{"compound": "Br3 Cs1 Mg1(101̄0)", "space_group": "P6₃/mmc, no. 194", "system": "19.6 Å film", "method": "DFT-PBEsol", "surface formation energy [J m-2]": 0.09}
{"compound": "C4 Hf1 Si2 Ta1(112̄0)", "space_group": "P3m1, no. 156", "system": "8.1 Å film", "method": "PET-OMat-S (machine-learned potential)", "surface formation energy [J m-2]": 1.57}
{"compound": "Hf1 Pd4 Zn5(101)", "space_group": "P4/mmm, no. 123", "system": "6.0 Å film", "method": "PET-MAD-S 1.6 (machine-learned potential)", "surface formation energy [J m-2]": 1.61}
{"compound": "Au1 Ge2 Zr2(100)", "space_group": "P4/mbm, no. 127", "system": "3.4 Å film", "method": "r2SCAN+SOC", "remark": "doubtful: it includes the strain energy of another functional's geometry", "surface formation energy [J m-2]": 1.43}
{"compound": "TaPtNiCu", "space_group": "I-4m2", "system": "(100) surface, 3.8 Å film", "method": "DFT-r2SCAN", "surface formation energy [J m-2]": 2.41}
{"compound": "Ru2 Ta1 Ti3(110)", "space_group": "P4/mmm, no. 123", "system": "6.5 Å film", "method": "DFT-r2SCAN", "surface formation energy [J m-2]": 2.55}
{"compound": "Ti2Ta", "space_group": "P6/mmm", "system": "(10-11) surface, 11.3 Å film", "method": "DFT-HSE06", "remark": "doubtful: it includes the strain energy of another functional's geometry", "surface formation energy [J m-2]": 2.52}
{"compound": "Ir1 Mg1 Ru1 Sn1(110)", "space_group": "F4̄3m, no. 216", "system": "6.7 Å film", "method": "SG4", "remark": "doubtful: it includes the strain energy of another functional's geometry", "surface formation energy [J m-2]": 1.97}
{"compound": "Sr3Au2Sn", "space_group": "P4/mmm", "system": "(101) surface, 14.4 Å film", "method": "DFT-PBEsol", "surface formation energy [J m-2]": 0.82}
{"compound": "Mg3 Sr4 Zn2(110)", "space_group": "C2/m, no. 12", "system": "8.5 Å film", "method": "DFT-HSE06", "remark": "doubtful: it includes the strain energy of another functional's geometry", "surface formation energy [J m-2]": 0.63}
{"compound": "Rh1 Ti2(001)", "space_group": "Cmcm, no. 63", "system": "4.3 Å film", "method": "DFT-PBEsol", "surface formation energy [J m-2]": 2.04}
{"compound": "Cu2 Mg4 Zn1(0001)", "space_group": "R3̄m, no. 166", "system": "14.1 Å film", "method": "DFT (LDA)", "remark": "doubtful: it includes the strain energy of another functional's geometry", "surface formation energy [J m-2]": 0.96}
{"compound": "Ag1 Al3 Ga4(010)", "space_group": "C2/m, no. 12", "system": "5.8 Å film", "method": "DFT-PBEsol", "remark": "doubtful: the cells may differ in a second way, such as a distortion that only some of them made, so their differences needn't come from the stated change", "surface formation energy [J m-2]": 0.78}
{"compound": "Cu2 Hg1 Se1 Si1 Te3(010)", "space_group": "Cm, no. 8", "system": "8.5 Å film", "method": "PET-OMat-S (machine-learned potential)", "remark": "doubtful: the cells may differ in a second way, such as a distortion that only some of them made, so their differences needn't come from the stated change", "surface formation energy [J m-2]": 0.34}
{"compound": "Ta1 Ti1(100)", "space_group": "P4/nmm, no. 129", "system": "11.4 Å film", "method": "DFT-PBEsol", "surface formation energy [J m-2]": 2.20}
{"compound": "Ga2Al3O8", "space_group": "C2/m", "system": "(100) surface, 9.0 Å film", "method": "HISS", "remark": "doubtful: it includes the strain energy of another functional's geometry", "surface formation energy [J m-2]": 1.16}